DFT results

| formula | symmetry | method | heat of formation [eV per atom] |
|---|---|---|---|
| YScHf2Ag2 | P-1 | PET-MAD-S 1.6 (machine-learned potential) | -0.13 |